r²SCAN+rVV10, against HSE06's band edges run on Mg2TeSe (R3m), interstitial P finished: defect's donor level, below the conduction-band bottom = 1.77 eV, defect's acceptor level, above the valence-band top = 1.37 eV, defect's deepest level, from the nearer band edge = 1.26 eV
r²SCAN, against HSE06's band edges run on ZnO, N incorporated on the O sublattice finished: defect's donor level, below the conduction-band bottom = 1.71 eV, defect's acceptor level, above the valence-band top = 1.57 eV, defect's deepest level, from the nearer band edge = 0.96 eV
r²SCAN, against HSE06's band edges run on Al2GeS (I-42d), S vacancy finished: defect's donor level, below the conduction-band bottom = 1.20 eV, defect's acceptor level, above the valence-band top = 1.26 eV, defect's deepest level, from the nearer band edge = 0.57 eV
r²SCAN+rVV10, against HSE06's band edges run on TlAgPbAs2S5 (P-1), Sn incorporated on the As sublattice finished: defect's donor level, below the conduction-band bottom = 1.30 eV, defect's acceptor level, above the valence-band top = 0.82 eV, defect's deepest level, from the nearer band edge = 0.82 eV
r²SCAN+rVV10, against HSE06's band edges run on RuO4 (P-43n), Se on Ru's site finished: defect's donor level, below the conduction-band bottom = 2.88 eV, defect's acceptor level, above the valence-band top = 2.63 eV, defect's deepest level, from the nearer band edge = 0.93 eV
r²SCAN, against HSE06's band edges run on SnTa2O6 (C2/c), interstitial Cu atom (remark: with a trapped carrier that spread in a larger cell) finished: defect's donor level, below the conduction-band bottom = 0.15 eV
a hydrogen-like model (on r²SCAN+rVV10's band mass) run on Ag2HgSnTeS3 (Cm), interstitial Cu atom (remark: a hydrogen-like estimate) finished: defect's donor level, below the conduction-band bottom = 0.01 eV, defect's deepest level, from the nearer band edge = 0.01 eV
r²SCAN, against HSE06's band edges run on MgCdSi2As4 (I-4), Na incorporated on the Cd sublattice finished: defect's donor level, below the conduction-band bottom = 1.78 eV, defect's acceptor level, above the valence-band top = 0.24 eV, defect's deepest level, from the nearer band edge = 0.24 eV
r²SCAN, against HSE06's band edges run on CaNbO4 (P-1), Ti on Nb's site finished: defect's donor level, below the conduction-band bottom = 4.41 eV
r²SCAN, against HSE06's band edges run on MgZnSi2As4 (I-4), Fe incorporated on the Si sublattice finished: defect's donor level, below the conduction-band bottom = 1.68 eV, defect's acceptor level, above the valence-band top = 0.51 eV, defect's deepest level, from the nearer band edge = 0.51 eV
r²SCAN, against HSE06's band edges run on pyrochlore-type Sc2Si2O7, interstitial K atom finished: defect's donor level, below the conduction-band bottom = 1.15 eV, defect's deepest level, from the nearer band edge = 1.15 eV
r²SCAN, against HSE06's band edges run on Cu2CdGeSeS3 (Cm), interstitial Pd atom finished: defect's donor level, below the conduction-band bottom = 1.25 eV, defect's deepest level, from the nearer band edge = 0.16 eV
r²SCAN, against HSE06's band edges run on SnSi2O6 (C2/c), interstitial P atom finished: defect's donor level, below the conduction-band bottom = 1.75 eV, defect's acceptor level, above the valence-band top = 4.39 eV, defect's deepest level, from the nearer band edge = 2.50 eV
r²SCAN, against HSE06's band edges run on Pb3TiO5 (P21), interstitial Na finished: defect's donor level, below the conduction-band bottom = 0.90 eV, defect's deepest level, from the nearer band edge = 0.90 eV
r²SCAN, against HSE06's band edges run on Y3BiO6 (R-3), vanadium incorporated on the Y sublattice finished: defect's donor level, below the conduction-band bottom = 2.01 eV, depth of V's deepest level = 1.83 eV, defect's acceptor level, above the valence-band top = 2.59 eV
r²SCAN, against HSE06's band edges run on Y2Si2O7 (P21/m), interstitial Ni finished: defect's donor level, below the conduction-band bottom = 2.76 eV, defect's acceptor level, above the valence-band top = 5.73 eV, defect's deepest level, from the nearer band edge = 3.06 eV
r²SCAN, against HSE06's band edges run on gamma-TaON, interstitial Cl atom finished: defect's donor level, below the conduction-band bottom = 2.30 eV, defect's deepest level, from the nearer band edge = 1.07 eV, defect's acceptor level, above the valence-band top = 1.07 eV
r²SCAN, against HSE06's band edges run on BaSi4O9 (P321), interstitial Cu finished: defect's donor level, below the conduction-band bottom = 1.21 eV, defect's acceptor level, above the valence-band top = 5.24 eV, defect's deepest level, from the nearer band edge = 1.42 eV
r²SCAN, against HSE06's band edges run on Zn2SiO4 (R-3), Ag incorporated on the Zn sublattice finished: defect's donor level, below the conduction-band bottom = 3.83 eV, defect's acceptor level, above the valence-band top = 2.27 eV, defect's deepest level, from the nearer band edge = 2.27 eV, peak of the defect's emission = 1.43 eV, defect's classical barrier to capture = 0.45 eV
r²SCAN, against HSE06's band edges run on Sr2Al6O11 (Pnnm), interstitial Mg atom finished: defect's donor level, below the conduction-band bottom = 0.57 eV, defect's deepest level, from the nearer band edge = 0.90 eV
r²SCAN+rVV10, against HSE06's band edges run on C6O2F4 (P21/c), Cr incorporated on the C sublattice finished: defect's donor level, below the conduction-band bottom = 1.79 eV, defect's acceptor level, above the valence-band top = 2.49 eV, defect's deepest level, from the nearer band edge = 0.95 eV
r²SCAN, against HSE06's band edges run on Bi2SiO5 (Cmc21), Ca on Bi's site finished: defect's donor level, below the conduction-band bottom = 3.33 eV, defect's acceptor level, above the valence-band top = 0.69 eV, defect's deepest level, from the nearer band edge = 0.69 eV
r²SCAN, against HSE06's band edges run on cubic SrTiO3 (Pm-3m), Pb incorporated on the Ti sublattice finished: defect's donor level, below the conduction-band bottom = 3.20 eV, defect's acceptor level, above the valence-band top = 3.08 eV, defect's deepest level, from the nearer band edge = 0.26 eV
r²SCAN, against HSE06's band edges run on GaAlAsP (R3m), Co on Al's site finished: defect's donor level, below the conduction-band bottom = 1.91 eV, depth of Co's deepest level = 0.36 eV, defect's acceptor level, above the valence-band top = 0.36 eV
r²SCAN, against HSE06's band edges run on MgZnSeS (P3m1), Ge incorporated on the Se sublattice finished: defect's donor level, below the conduction-band bottom = 2.12 eV, defect's acceptor level, above the valence-band top = 1.66 eV, defect's deepest level, from the nearer band edge = 1.42 eV
r²SCAN, against HSE06's band edges run on Ca4Ta6O19 (I23), Ag on Ca's site finished: defect's donor level, below the conduction-band bottom = 2.91 eV, defect's acceptor level, above the valence-band top = 1.76 eV, defect's deepest level, from the nearer band edge = 1.76 eV
r²SCAN, against HSE06's band edges run on β-Si3N4 (P63/m), Ge on N's site finished: defect's donor level, below the conduction-band bottom = 2.31 eV, defect's acceptor level, above the valence-band top = 4.30 eV, defect's deepest level, from the nearer band edge = 2.31 eV, peak of the defect's emission = 3.55 eV, defect's classical barrier to capture = 4.17 eV
r²SCAN, against HSE06's band edges run on InAlP2 (P-4m2), vanadium incorporated on the In sublattice finished: defect's donor level, below the conduction-band bottom = 1.96 eV, defect's acceptor level, above the valence-band top = 1.79 eV, defect's deepest level, from the nearer band edge = 0.48 eV, peak of the defect's emission = 1.66 eV, defect's classical barrier to capture = 5.19 eV
r²SCAN+rVV10, against HSE06's band edges run on Ag2Ga2Te3S (C2), Bi on Te's site finished: defect's donor level, below the conduction-band bottom = 1.30 eV, defect's acceptor level, above the valence-band top = 0.88 eV, defect's deepest level, from the nearer band edge = 0.56 eV
r²SCAN, against HSE06's band edges run on ε-VO(PO4) (Cc), Zr incorporated on the vanadium sublattice finished: defect's donor level, below the conduction-band bottom = 2.47 eV
r²SCAN, against HSE06's band edges run on KBiW2O8 (C2/c), N incorporated on the O sublattice finished: defect's donor level, below the conduction-band bottom = 2.71 eV, defect's deepest level, from the nearer band edge = 1.17 eV, dopant acceptor level above the valence-band top = 1.17 eV
r²SCAN, against HSE06's band edges run on LiNb3O8 (P21/c), Ti incorporated on the Nb sublattice finished: defect's donor level, below the conduction-band bottom = 3.36 eV, defect's acceptor level, above the valence-band top = 1.28 eV, defect's deepest level, from the nearer band edge = 1.28 eV, peak of the defect's emission = 2.14 eV, defect's classical barrier to capture = 0.79 eV